DFT results

Li2 Sn1 Te4 Zn1 (I4̄2m, tetragonal) by DFT-PBEsol -> hole mass (harmonic mean over directions) 0.262 m_e, shear modulus (Hill average) 10.93 GPa, Young's modulus (Hill average) 29.18 GPa, elastic constant C11 42.03 GPa, elastic constant C12 29.34 GPa